- Sc4Hf3O12 (R3, #146): r²SCAN bulk modulus B 204 GPa
- BeInAl2AsTeSe3 (P1, #1): r²SCAN bulk modulus B 44 GPa
- GdY7Si8O28 (P1, #1): r²SCAN bulk modulus B 115 GPa
- LiCuO2 (P21/c, #14): r²SCAN+U bulk modulus B 90 GPa